amorphous InGaZnO<sub>4</sub> (a-InGaZnO<sub>4</sub>), O atom (bonded to 1 In, 1 Ga and 1 Zn; 2.75 Å from the defect) at an O vacancy holding two H (charge 0; as two H on metals; the missing O was bonded to 3 In and 1 Zn; nearest metals Zn at 1.9 Å, In at 2.2 Å, In at 2.2 Å, In at 2.3 Å and Zn at 3.0 Å); r²SCAN (remark: such values missed their lab check; a learned potential made the glass; the sign means little, as η is near 1); C_Q (e²qQ/h) of ¹⁷O 3.87 MHz; quadrupole asymmetry parameter η 0.91
amorphous 1:2:1 indium-gallium-zinc oxide, O atom (bonded to 2 Ga and 1 Zn; 2.84 Å from the defect) at an O vacancy (charge 0; the missing O was bonded to 1 In, 2 Ga and 1 Zn; nearest metals In at 1.4 Å, Ga at 1.8 Å, Zn at 2.5 Å, Ga at 2.5 Å and Ga at 3.5 Å); LAK on r2SCAN geometries (remark: such values missed their lab check; a learned potential made the glass); C_Q (e²qQ/h) of ¹⁷O 4.96 MHz